DFT (PBEsol) run on cubic BaSnO3 in Pm-3m, sodium-for-tin substitution (Na_{Sn}), 1 in 8 (remark: doubtful: the moment doesn't fit the electron count, so bands are partly filled on this k-mesh) finished: net spin magnetisation per cell = 2.726 μB, largest single-site spin moment (m_max) = 0.226 μB
DFT (PBEsol) run on Nb2C in P-3m1, Mn substituting for Nb, 1 in 18 (remark: doubtful) finished: net spin magnetisation per cell = 1.086 μB
SCAN run on α-cristobalite GeO2 in P41212, lithium-for-germanium substitution (Li_{Ge}), 1 in 8 finished: net spin magnetisation per cell = 1 μB, largest single-site spin moment (m_max) = 0.387 μB
LDA+U run on Na3PuO4 in Fmmm, tungsten-for-plutonium substitution (W_{Pu}), 1 in 4 finished: net spin magnetisation per cell = 10 μB, largest single-site spin moment (m_max) = 4.216 μB
DFT (PBEsol) run on Ga7As2Sb5 in Cm, neutral antimony antisite on the gallium site (Sb_{Ga}) (site 6 of 7), 42-atom cell (remark: doubtful) finished: net spin magnetisation per cell = 0.118 μB, largest single-site spin moment (m_max) = 0.019 μB
r2SCAN+rVV10 run on fergusonite CaMoO4, germanium-for-molybdenum substitution (Ge_{Mo}), 1 in 4 finished: net spin magnetisation per cell = 2 μB, largest single-site spin moment (m_max) = 0.638 μB
DFT (PBEsol) run on AsO2, bromine-for-oxygen substitution (Br_{O}) (site 1 of 3) in a sheet, 1 in 16 finished: net spin magnetisation per cell = 1 μB, largest single-site spin moment (m_max) = 0.317 μB
AK13 run on ordered inverse spinel Zn2TiO4, silicon-for-zinc substitution (Si_{Zn}) (6-fold site), 1 in 8 finished: net spin magnetisation per cell = 2 μB, largest single-site spin moment (m_max) = 0.904 μB
r2SCAN meta-GGA run on V5S8 in C2/m, tantalum-for-vanadium substitution (Ta_{V}) (site 2 of 3), 1 in 10 (remark: doubtful: the cells may be in different spin or electronic states, so their differences needn't come from the stated change) finished: net spin magnetisation per cell = 17.99 μB
PBEsol+U run on MgAuF5 in P-1, silver-for-magnesium substitution (Ag_{Mg}), 1 in 4 finished: net spin magnetisation per cell = 1 μB, largest single-site spin moment (m_max) = 0.543 μB
DFT (PBEsol) run on CdPo in F-43m, neutral cadmium antisite on the polonium site (Cd_{Po}), 32-atom cell (remark: doubtful: the moment doesn't fit the electron count, so bands are partly filled on this k-mesh) finished: net spin magnetisation per cell = 0.591 μB, largest single-site spin moment (m_max) = 0.054 μB
r2SCAN+D3(BJ)-ATM run on Rb2AgVSe4 in Fddd, tungsten-for-vanadium substitution (W_{V}), 1 in 4 finished: net spin magnetisation per cell = 1 μB, largest single-site spin moment (m_max) = 1.011 μB
HSE06 hybrid DFT run on CuCoGaO4 in Imma, germanium-for-cobalt substitution (Ge_{Co}), 1 in 4 (remark: not the ground state) finished: net spin magnetisation per cell = 15 μB, largest single-site spin moment (m_max) = 3.017 μB
DFT-LDA run on Mg2Cd2Se3Te in C2, copper-for-cadmium substitution (Cu_{Cd}), 8.33% Cu finished: net spin magnetisation per cell = 0.984 μB, largest single-site spin moment (m_max) = 0.276 μB
AM05 run on CrGaB2O6 in R-3, hydrogen-for-oxygen substitution (H_{O}), 1 in 24 finished: net spin magnetisation per cell = 13 μB, largest single-site spin moment (m_max) = 3.515 μB
HSE06 hybrid DFT run on In6GaP7 in P1, neutral In vacancy (site 2 of 3), 28-atom cell (remark: doubtful) finished: net spin magnetisation per cell = 3 μB